First-principles data

Ta<sub>2</sub>O<sub>5</sub> glass, reaction Ta-O + H2S → Ta-SH + H-O of one molecule with one Ta-O bond, one bond selected for low E<sub>product</sub>, r = 1.94 Å, θ(Ta–O–Ta) = 133°, nearest neighbors of attacked Ta: 6 O, of leaving O: 2 Ta | r2SCAN+rVV10 (remark: this method missed its lab check on reaction energies; a learned potential made the glass; other bonds change too; the search is unsure in glasses with a metal; the attacked bond doesn't fully break) | E(product) − E(empty glass) − E(free molecule): -0.15 eV
Ag (space group Fm-3m), Zn on Ag's site next to a vacancy of Ag, in the lowest form on its migration path | DFT-PBEsol (remark: a rival form or path lies close; this method missed its lab check) | relaxation volume ΔV<sub>rel</sub>: -8.1 Å3
hydroxylated monoclinic HfO2(-111), with 2.3 terminal OH, 2.3 bridging OH and 2.3 H2O per nm², one impact of a neutral 50 eV Ar atom, incident at 0° to the surface normal, trajectory 1.16 Å from H (height 0.2 Å above the top) and 1.18 Å from O (depth 0.3 Å below the top), 0 K slab | RPBE on r2SCAN geometries (remark: not checked against measurements; a longer run might end differently; one trajectory, not a mean) | total-energy difference, final state (relaxed slab, departed species at rest) minus initial state (undisturbed slab, free projectile): 0.88 eV
substrate-free SnO<sub>2</sub> film (tetragonal rutile, P42/mnm) with (110) orientation and 6 layers of cations, 2×1 lateral cell (43 Å²), no adsorbates, 1 substitutional Ge at Sn sites, dopants in the film centre | LDA on r2SCAN+rVV10 geometries (remark: not checked against measurements) | solution energy (taking up rutile GeO2 and giving off rutile SnO2): 0.609 eV per Ge | absolute value of the change in the vacuum potential jump on dopant incorporation: 0.07 eV
the aqueous cleavage of the Ge-O bond of Ge(OH)3-OH by OH⁻, 3 further explicit waters, etchant at 1 mol/L, associative path | ωB97M-V/C-PCM//B3LYP-D4 (remark: this method missed its lab check; the change with temperature is unreliable) | log₁₀(k<sub>TST</sub>/s⁻¹) per bond (80 °C, [etchant] = 1 M): 7.3
Y/P co-substituted Pca2₁ Hf<sub>0.5</sub>Zr<sub>0.5</sub>O<sub>2</sub> (Y on 6.25% of cation sites, P on 6.25% of cation sites), 0 GPa, Hf<sub>14</sub>Zr<sub>14</sub>Y<sub>2</sub>P<sub>2</sub>O<sub>64</sub> quasirandom supercell, single configuration, single domain, 1-axis on the long axis, 3-axis on the polarization vector as defined from cubic fluorite | DFT-PBEsol (remark: not checked against measurements) | piezoelectric charge constant d31: -2.3 pm/V | piezoelectric charge constant d32: -4.0 pm/V | piezoelectric charge constant d15: 0.6 pm/V | piezoelectric charge constant d24: 11.0 pm/V
(Y, P) co-doped anatase TiO<sub>2</sub> (1 Y_Ti + 1 P_Ti in 16 f.u.), lowest-energy configuration found, zero stress, space group Pm | DD-PBE0 on r2SCAN+rVV10 geometries (remark: not checked against measurements) | computed bandgap energy: 3.62 eV
zincblende BN, O<sub>N</sub>–V<sub>N</sub>, charge +1, spin 1/2, about Cs symmetry, nucleus: B with 4 N at 1.54 to 1.57 Å, 2.3 Å from the atom with the most spin, mean of 2 alike | hybrid DFT (HSE06) (remark: this charge is never the stable one; in a test radical the isotropic part was over 25% off the all-electron value) | ¹¹B Fermi contact term A<sub>iso</sub>: 16.2 MHz | ¹¹B anisotropic hyperfine constant b (A∥ = a + 2b): 0.96 MHz
Sn(NMe2)4 adsorbed on bare Cu2O(111), coverage 0.81 per nm², intact | r2SCAN+rVV10 | closest bonding distance of adsorbate Sn to surface O: 2.16 Å | closest bonding distance of adsorbate N to surface Cu: 1.91 Å | largest Δd(Sn-N) on adsorption: 0.285 Å | largest Δd(C-N) on adsorption: 0.031 Å
HfF4(-111), reaction Hf* + 4 F* + 3 SiCl4(g) → Hf vacancy + HfFCl3(g) + 3 SiFCl3(g) at a top Hf atom (originally bonded to 6 F), 1.78 nm² cell | HSE06-D3(BJ)//r2SCAN+rVV10 (remark: r2SCAN+rVV10 missed its lab check on which materials etch) | overall reaction energy per atom removed: 1.86 eV
clean β-Ga<sub>2</sub>O<sub>3</sub>(010) surface, ligand transfer O* + BF3 → O-BF2* + F*, which hands F to a top Ga atom (originally bonded to 3 O), in-plane supercell area: 1.37 nm2 | transition-state theory on HSE06-D3(BJ)//r2SCAN+rVV10 (remark: not checked against measurements; the surface is metastable, as it has a lower form) | log10 of the kinetic constant in s⁻¹ for the adsorbed molecule passing over the barrier at 150 °C: 10.5 | log10 of the kinetic constant in s⁻¹ for the adsorbed molecule passing over the barrier at 250 °C: 11.0 | log10 of the kinetic constant in s⁻¹ for the adsorbed molecule passing over the barrier at 350 °C: 11.4
SMoSe/SeMoS bilayer of Janus MoSSe in the AbA BcB configuration, layers pressed together at 8 GPa, registry given from bottom to top, anions as capital letters | r2SCAN+rVV10 (remark: not checked against measurements) | computed bandgap energy: 0.98 eV
hydroxylated m-ZrO<sub>2</sub>(-111) slab with 4.5 bridge-bonded OH per nm² of surface, F atom (bonded to B, and to Zr of the surface; accepting an H bond from O; one of 2 alike) of intact adsorbed BF3, adsorbed at a surface density of 0.75 × 10¹⁴ per cm² | PBEsol ΔSCF on r2SCAN+rVV10 geometries (remark: its lab check passed, but had no case like this; a bond of the surface opens) | E<sub>B</sub>(F 1s) (adsorbate-free surface E<sub>vac</sub> = 0, calibrated to one experimental line): 691.07 eV
bare Ir(111), ordered monolayer of the amine C10H6F17N (R-NH2 → RNH2*, R = 1H,1H,2H,2H-perfluorodecyl), 2.24 molecules per nm², 1 per cell | rev-vdW-DF2 (remark: this kind of calculation missed its lab check; such tilts were far too large) | angle between the chain axis and the surface normal: 57 degrees
transition state of the gas-phase abstraction MoH2(EtCp)2 + NH2 → MoH(EtCp)2 + NH3, doublet pathway | ωB97X-D3(BJ) | breaking Mo–H bond length: 1.69 Å | order of the breaking molybdenum-hydrogen bond from Mayer analysis: 0.76 | incipient N–H bond distance: 1.95 Å | MBO of the forming N–H bond: 0.17
alpha-Al2O3 (space group R-3c), B on O's site | DD-RSH-CAM | closest boron–oxygen distance, charge state +5: 1.26 Å | closest boron–oxygen distance, charge state +4: 1.33 Å | off-center distance of the B dopant, charge state +4: 1.63 Å
F-43m GaP containing 3.9×10²⁰ cm⁻³ of Te_P defects (1.56% of P sites), non-SOC calculation, ordered array of neutral impurities, host at its undoped r2SCAN lattice constants | TASK on r2SCAN geometries (remark: not checked against measurements) | VBM shift upon doping, with host-core alignment: -0.014 eV | Bloch character retained by the valence band edge: 99 % | Te contribution to the valence band maximum: 1.4 % | shift of the conduction band minimum on doping, referenced to the host atomic cores: -0.048 eV | unfolded spectral weight of the conduction band minimum: 97 % | proportion of the CBM wavefunction residing on Te: 1.5 %
2H-MoSe<sub>2</sub> (space group P6<sub>3</sub>/mmc), point defect Cd<sub>Mo</sub>, under the most favourable growth conditions for the dopant, Δμ_Cd = -1.45 eV and Δμ_Mo = -2.27 eV relative to the elemental phases | r2SCAN+rVV10 with HSE06 band edges (remark: not checked against measurements) | charge-state +1 formation energy (E<sub>F</sub> at the VB maximum): 3.96 eV | charge-state 0 formation energy (E<sub>F</sub> at the VB maximum): 4.10 eV | charge-state -1 formation energy (E<sub>F</sub> at the VB maximum): 4.40 eV | charge-state -2 formation energy (E<sub>F</sub> at the VB maximum): 5.45 eV | charge-state -3 formation energy (E<sub>F</sub> at the VB maximum): 6.91 eV | formation energy with the Fermi level at midgap: 3.70 eV
cubic Y<sub>2</sub>O<sub>3</sub> (space group Ia-3), F<sub>O</sub>–H<sub>i</sub>, charge -1, spin 1/2, about C1 symmetry, nucleus: Y with 6 O at 2.24 to 2.38 Å, 3.66 Å from the atom with the most spin | PBEsol on HSE06 geometries (remark: hardly checked against measurements for such a metal; the orbital term is left out, and may be large; the isotropic part lacks core polarization) | isotropic HFCC of ⁸⁹Y: -24.7 MHz | A<sub>dip</sub>(⁸⁹Y) (A∥ = A<sub>iso</sub> + 2A_dip): -2.84 MHz
reaction Ni(dmap)* + H* → Ni* + Hdmap* on Ni/Si-terminated NiSi(010) (axes b < a < c), Hdmap: 1-dimethylamino-2-propanol, dmap: 1-dimethylamino-2-propoxide | rev-vdW-DF2 (remark: this method missed its lab check; only an estimate, as no saddle converged) | activation energy relative to the separately adsorbed reactants: 1.77 eV
MoCl<sub>5</sub> adsorbate on a clean GaAs(110) substrate, intact molecule, surface coverage 0.74 nm^-2 | r2SCAN+rVV10 (remark: partly dissociated, with a bond stretched by over 18%) | net atoms-in-molecules (Bader) charge on the adsorbate: -1.07 e | adsorption-induced vacuum level shift: 0.69 eV | modulus of the adsorbate's Hirshfeld-projected spin magnetic moment: 2.00 Bohr magnetons
amorphous SiO<sub>2</sub> bearing free OH, reconstructed and then loaded with 5.5 HF per square nanometre, recoil ejection of HF from the surface, non-covalently held HF, kicked as one body along the outward surface normal, F depth 2.78 Å from the topmost atom, 1.45 nm² cell, 0 K | r2SCAN+rVV10 on r2SCAN geometries (remark: not checked against measurements; a learned potential made the glass) | energy required to fully detach neutral HF without re-optimisation of either fragment: 0.87 eV
ordered In<sub>0.25</sub>Al<sub>0.75</sub>P (space group P-43m), point defect Ca<sub>Al</sub>, ordered phase of the alloy | hybrid DFT (HSE06) (remark: a further charge may be stable; not checked against measurements) | highest stable defect charge state: 0.00 e | lowest thermodynamically stable charge state: -1 e
H-passivated Si(110) (initially one H per top-layer Si) with HCl added at a coverage of 4.8 nm⁻², recoil ejection of SiHCl2 from the surface, center-of-mass impulse on SiHCl<sub>2</sub> along the outward normal, with its Si atom 1.91 Å below the highest atom and 1 Si-Si bond to the substrate, cell area 1.25 nm², T = 0 K | r2SCAN+rVV10 on r2SCAN geometries (remark: the same calculation in r2SCAN missed its lab check on differences between elements' cohesive energies) | energy required to fully detach neutral SiHCl<sub>2</sub> without re-optimisation of either fragment: 3.25 eV